Simulation summary

- acetone adsorbed on bare Rh(111), 1.01 intact molecules per nm²: rev-vdW-DF2 (remark: the same calculation in r2SCAN+rVV10 missed its lab check) E_slab+ads − E_slab − E_ads,free -0.92 eV
- N on O's site in amorphous Ga-Zn oxide (Ga:Zn = 2:1), at an O site originally bonded to Ga at 1.84 Å, Ga at 1.86 Å, Ga at 1.87 Å: r2SCAN (remark: a learned potential made the glass; not checked against measurements, and a related check on crystals missed; a single hole may be bound too weakly; one site in one model) (1+/0) defect level below the bottom of the conduction band 1.41 eV, (0/1-) defect level below the bottom of the conduction band 1.28 eV, (1+/0) defect level above the top of the valence band 0.68 eV, (0/1-) defect level above the top of the valence band 0.81 eV
- ZrO₂:Dy (Pca2₁, 6.25% cation-site substitution, 1.56% of O sites vacant for charge balance), zero pressure, single Zr₃₀Dy₂O₆₃ SQS realization, uniform (no nucleation or domain walls) switching via Pbcm with through-plane O displacement past the cations: PBEsol (remark: the same calculation in r2SCAN+rVV10 missed its lab check; real films switch at far lower fields) theoretical intrinsic coercivity from the steepest slope of the polarization-reversal path, forward 15.5 MV/cm, intrinsic coercive field for backward switching, from the steepest slope of the energy path 14.6 MV/cm
- short-circuited Pt/o-Hf₀.₅Zr₀.₅O₂/Pt heterostructure (polar Pca2_1 phase, all layers (111)-oriented), 6 cation planes thick, ordered alloy, fcc Pt strained to fit the film, abrupt single-domain model, polarization counted from cubic fluorite, polarized from bottom to top, with one O vacancy just under cation plane 2 from the bottom (by its place in the cubic fluorite), on a site that is threefold in the bulk, one per 45 Å², neutral cell: RPBE on r2SCAN+rVV10 geometries (remark: not checked against measurements; an electrode reconstructed; the defect is spread over several sites) E_f(vacancy) (vs. O₂ at 0 K, uncorrected) 3.32 eV
- hydroxylated monoclinic HfO2(-111), with 2.3 terminal OH and 2.3 bridging OH per nm², C atom (bonded to H and 2 C; one of 2 alike) of intact adsorbed pyrrole, coverage 0.76 per nm²: r2SCAN ΔSCF on r2SCAN+rVV10 geometries (remark: its lab check passed, but had no case like this) C 1s XPS peak position on a binding-energy scale zeroed at the adsorbate-free surface's vacuum level and calibrated with one measured line 289.36 eV
- NO adsorbed on Ir(111) precovered with 1.9 (MeCp) per nm², 1.61 nm² cell: rev-vdW-DF2 net Bader charge of the adsorbate -0.66 e, work-function difference between the surface with and without the adsorbate 0.17 eV, highest harmonic vibrational frequency of the adsorbate 1359 cm-1
- amorphous InGaZnO_x (In/Ga/Zn molar ratio 5/1/6), In atom (bonded to 6 O; 2.73 Å from the defect) at interstitial H (charge +1; as a hydroxyl; nearest metals Zn at 2.6 Å, In at 2.7 Å, In at 2.7 Å, In at 2.9 Å and Zn at 2.9 Å): r2SCAN (remark: not checked against measurements; a learned potential made the glass; without the cell's charged background, about 0.2 eV higher per unit of positive charge; with the core hole its sign may differ) initial-state In 1s core-level binding energy shift relative to the In average in the defect-free film 0.23 eV, In 1s binding energy shift in the initial-state approximation, relative to the same atom without the defect 0.14 eV
- one Cr atom on free-standing graphene with a single C vacancy, at 4% biaxial tension, at the transition state for passing through: r2SCAN+rVV10 atom-to-midplane distance of the sheet 0.00 Å, Bader charge of Cr 1.19 e, atomic moment of chromium by Hirshfeld analysis 2.51 μ_B, total spin moment of the cell 2 μ_B, nearest-neighbor Cr–C distance 1.79 Å, sheet distortion energy (E_dist) 0.57 eV